{"formula": "hexagonal lanthanum(III) oxide", "case": "Si replacing La (Si_La), charge state +1", "xc": "r2SCAN", "remark": "such values missed their lab check, which had only other elements", "mean initial-state La 3d binding energy shift of 3 atoms at 3.3 Å from the defect centre, relative to the pristine crystal [eV]": 0.16, "mean initial-state La 3d binding energy shift of 5 atoms at 4.0 Å from the defect centre, relative to the pristine crystal [eV]": 0.24}